copper gallium aluminum telluride (Cu2GaAlTe4) (I-4, #82) by r²SCAN => formation energy from the elements -0.38 eV/atom
LaGeSe3 (P21/c, #14) by r²SCAN => volume per atom 27.1 A^3/atom